First-principles data

OFR2 gives the lanthanum palladium platinum silicide La₂Pd₅PtSi [Cm] (remark: doubtful: it includes the strain energy of another functional's geometry) an E_form of -0.91 eV atom⁻¹. vdW-DF2 gives the potassium chromium oxide K₃CrO₈ [I-42m] an E_form of -1.44 eV atom⁻¹.